amorphous InGaZnO4, Zn atom (bonded to 4 O; 2.99 Å from the defect) at interstitial H (charge +1; as a hydroxyl; nearest metals Zn at 2.4 Å, Zn at 2.5 Å, Zn at 2.5 Å, In at 2.7 Å and Ga at 2.9 Å)
functional: HSE06 on r2SCAN geometries
remark: such values missed their lab check; a learned potential made the glass
⁶⁷Zn quadrupole coupling constant (C_Q): 25.7 MHz

bare Ru(0001) vs. methylated a-SiO2 as a SiOCH model (2.8 nm⁻² Si-CH3, 1.4 nm⁻² OH), initial uptake of bis(ethylcyclopentadienyl)ruthenium after the inhibitor butanal (100 Pa; a layer with a one-molecule gap in each cell wherever it stays), P_prec = 10 Pa
functional: transition-state theory on rev-vdW-DF2//r2SCAN+rVV10 (no better than guessing on published processes)
remark: this method missed its lab check on sticking probabilities; first steps on ideal surfaces, not a film's selectivity; one patch of a glass that a learned potential made; the limits are for a further step that takes 1 s or no time; the slab may have a lower form; this approach missed its lab check on selectivity; uptake on Ru(0001) may be too high; uptake on SiOCH may be too high
lower limit of log10 of the uptake-rate ratio Ru(0001)/SiOCH at 150 °C: 19.0
upper limit of the common logarithm of the uptake rate on Ru(0001) divided by that on SiOCH, 150 °C: 22.0

Al in place of one Si atom 4.4 Å below the Si-terminated tetragonal MoSi2(112) surface
functional: r2SCAN+rVV10 on rescaled rev-vdW-DF2 geometries
remark: the same calculation in rev-vdW-DF2 missed its lab check on pure metals
E_sub (Al replacing Si, solid Al and Si as references): 0.11 eV

the gas-phase reaction Mo(MeCp)(CO)2(NO) + Si(OH)(NH2)3 → Mo(OSi(NH2)3)(CO)2(NO) + MeCpH, second reactant: a molecular model of a silanol on nitride; surface modeled: silicon nitride; MeCpH: 1-methylcyclopentadiene
functional: PBE0-D3(BJ)//ωB97X-D3(BJ)
remark: not checked against measurements; the new group bends back onto the metal, which a surface may not allow
Δ_rH(298 K): 78.2 kJ/mol

Pmn21-HfO2 (polar orthorhombic) as a freestanding (110) slab 5 cation layers thick, HF adsorbed on both surfaces at 1 per 47 Å² each, indexed to lattice parameters 3.4, 5.1 and 3.8 Å
functional: r2SCAN+rVV10
remark: not checked against measurements
⟨d_bond⟩ in cation layer 1 from the surface (both faces averaged): 2.109 Å
⟨d_bond⟩ in cation layer 2 from the surface (both faces averaged): 2.128 Å
⟨d_bond⟩ in cation layer 3 from the surface (both faces averaged): 2.126 Å

TS1 for aqueous H3PO4-assisted Si–O hydrolysis of the SiO2 model cluster Si(OSiH3)F2-OSiH3, 3 further explicit waters, etchant at 1 mol/L, associative path; at this point: Si-O forms
functional: ωB97M-V/SMD//B3LYP-D4
Si(central)–O(leaving) Wiberg index: 0.73
intrinsic atomic orbital partial charge on the central silicon atom: 2.00 e
IAO charge q(O) of the leaving atom: -1.02 e
bond order (Wiberg) of the nascent Si–O bond: 0.26

hexagonal Ge (germanium) [P63/mmc], substitutional Zr on the Ge site at the I3 (T2) (0001) stacking fault, in the q = 0 charge state
functional: PBEsol on rescaled r2SCAN geometries (VASP)
remark: not checked against measurements; a lower structure may be missing
ΔE_seg (site adjacent to the fault plane, nearest position, negative = segregation favored): 0.612 eV
minimum segregation energy among sites near the fault, negative if attractive: -0.002 eV

fcc Cu(111)/TaN(111)/fcc Cu(111) junction with 7 atomic layers of N-terminated rock-salt TaN, films in order from the bottom, supercell of 13/9/13 surface cells, strained ≤ 1.5% to match, close-packed rows of each film at 14° then 14° to those of the film below, no misorientation between the two leads
functional: r²SCAN
remark: an idealized interface; a layer is distorted or partly rebuilt
interlayer gap between the TaN and the upper Cu: 1.97 Å
d_min(N-Cu) between the TaN and the top Cu: 1.98 Å
d_min(Ta-Cu) between the TaN and the top Cu: 2.67 Å

unsupported (011) nanosheet comprising 8 cationic layers of orthorhombic Pca21-ZrO2, P_s along c, 1 × (OH⁻ on the + face, H⁺ on the − face) adsorbed per cell of area 38 Å²
functional: HSE06 on r2SCAN+rVV10 geometries
remark: not checked against measurements; sensitive to the arrangement of H; the k-mesh can miss a band edge
bulk-referenced electron affinity (positive polarization face): 2.59 eV
EA (bulk band edge, negative polar face): 1.26 eV

unimolecular decomposition GaCl2Br⁻ → Cl + GaClBr⁻ in vacuum
functional: ωB97M-V//ωB97X-D3(BJ)
remark: not checked against measurements
dissociation energy (T = 0 K): 2.89 eV

amorphous In-Ga-Zn-O (In:Ga:Zn = 2:1:2), Zn atom (bonded to 4 O; 3.26 Å from the defect) at an O vacancy (charge +2; the missing O was bonded to 1 Ga and 3 Zn; nearest metals Ga at 2.1 Å, Zn at 2.2 Å, Zn at 2.3 Å, Zn at 2.7 Å and Zn at 3.2 Å)
functional: HSE06 on r2SCAN geometries
remark: such values missed their lab check; a learned potential made the glass; includes a lasting rearrangement of the glass
⁶⁷Zn quadrupole coupling constant (C_Q): 24.0 MHz

2H-MoS2 [P63/mmc], Pb on Mo's site
functional: r2SCAN+rVV10 with HSE06 band edges
remark: such peaks were too low in GaN
luminescence band maximum for radiative capture of a hole by the defect with charge -2: 0.93 eV

amorphous HfO2 between TaN(001) electrodes with 4.8 more O per nm², mean line of the regular Ta atoms inside the electrode in a stack
functional: PBEsol on r2SCAN geometries
remark: one small model of the interface; the stack has a lower, rebuilt form
site-to-site standard deviation of the initial-state Ta 4f binding energy shift: 0.17 eV

the gas-phase ligand exchange Nb(CH3O)5 + BH3 → NbH(CH3O)4 + BH2OCH3
functional: ωB97X-D3(BJ)
ΔS_rxn at 298 K and 1 bar: 20.3 J/(mol K)
change in zero-point energy on reaction: 7.7 kJ/mol

Si(111), with one H on each top Si atom, etch step (*Si)3Si• + PF5(g) → (*Si)3SiF + PF4(g) (the dangling bond taking F from PF5), 1.15 nm² cell
functional: r2SCAN+rVV10
remark: this method missed its lab check on barriers; semilocal DFT tends to lower or remove radicals' barriers
E_a (from the adsorbed state): 0.81 eV
transition-state energy relative to the separated reactants: 0.60 eV
E_a,rev (from adsorbed products): 1.09 eV
overall reaction barrier, taken as the greatest climb from any state to a later one on the energy profile including desorption: 0.81 eV

4H-silicon carbide [P63mc], complex of a C self-interstitial and a C-on-Si antisite defect (C_i–C_Si), 4H polytype, charge -1, Cs symmetry, local vibrational mode: the 2nd highest of 2
functional: RPBE at r2SCAN's lattice
vibrational frequency in the harmonic approximation: 1090 cm^-1